DFT results

According to hybrid DFT (HSE06), Fe substituting for Ni (site 2 of 2) in Ni2AgCuIn8 (P422) (1 in 4) has a density of states within about 0.4 eV of the Fermi level of 0.347 states/eV per atom, a spin polarisation near the Fermi level of 0.10 %, a net spin moment of the cell of 3.364 μB and a largest spin moment on one atom of 3.096 μB.